Computed values

amorphous In2O3, In atom (bonded to 6 O; 3.83 Å from the defect) at interstitial H (charge -1; as H on metal; nearest metals In at 1.9 Å, In at 1.9 Å, In at 2.7 Å, In at 2.7 Å and In at 3.4 Å)
functional: LAK on r²SCAN geometries
remark: such values missed their lab check, which had only other elements; a learned potential made the glass; usually not the lowest form at this charge; includes a lasting rearrangement of the glass
quadrupole coupling C_Q of ¹¹⁵In: 245 MHz

amorphous In-Ga-Zn oxide (In:Ga:Zn = 2:2:1), In atom (bonded to 5 O; 3.11 Å from the defect) at interstitial H (charge -1; as H on metal; nearest metals Ga at 1.6 Å, In at 2.7 Å, Zn at 2.8 Å, In at 3.1 Å and Ga at 3.5 Å)
functional: DFT-r2SCAN
remark: such values missed their lab check, which had only other elements; a learned potential made the glass; usually not the lowest form at this charge; includes a lasting rearrangement of the glass
quadrupole coupling C_Q of ¹¹⁵In: 160 MHz
field-gradient asymmetry η: 0.75